First-principles data

| crystal | symmetry | case | theory | remark | isotropic part of the ¹³⁹La hyperfine tensor [MHz] | ¹³⁹La dipolar hyperfine term A<sub>dip</sub> (A∥ = A<sub>iso</sub> + 2A_dip) [MHz] |
|---|---|---|---|---|---|---|
| hexagonal lanthanum oxide | P-3m1, trigonal | N<sub>O</sub>-N<sub>O</sub>, charge +1, spin 1/2, on the O site with 6 La at a mean 2.73 Å and the O site with 4 La at a mean 2.39 Å, about Cs symmetry, nucleus: La with 6 O at 2.35 to 2.78 Å and 1 N at 2.65 Å, 2.65 Å from the atom with the most spin | r2SCAN on HSE06 geometries | this charge is never the stable one; the isotropic part lacks core polarization | 64.8 | 13.4 |